DFT results

| Formula | Space group | Case | Functional | Remark | Magnetization M [μB/atom] |
|---|---|---|---|---|---|
| CdCoO2 | R-3m | -2.4% (11-20) biaxial strain | PBEsol | - | 0.8 |
| CdCo3O4 | P-4m2 | - | PBE | not the ground state | 1.1 |
| Sr2FeSnO6 | P4/mmm | - | r²SCAN | - | 0.4 |
| Co3Ag3Sb2 | P4mm | - | r²SCAN | - | 0.6 |
| TiSi5C5Sn | P3m1 | - | rev-vdW-DF2 | - | 0.0 |
| ilmenite (TiFeO3) | - | uniaxial strain ε = +2% along [0001] | PBE+U | - | 0.8 |
| LiLa2RuO6 | P21/c | +0.75% biaxial strain in the (100) plane | PBE | not the ground state | 0.3 |
| TiTaO4 | Cmmm | - | PBE | - | 0.1 |
| praseodymium cuprate | I4/mmm | uniaxial strain ε = -2% along [100] | PBEsol | - | 0.5 |
| ScLaBiFeO6 | R3 | - | HSE06 | - | 0.5 |
| FeRu | P4/nmm | +3% biaxial strain in the (001) plane | PBEsol | - | 1.1 |
| Mn2FeAs2O8 | P21/c | - | PBE+U | - | 0.0 |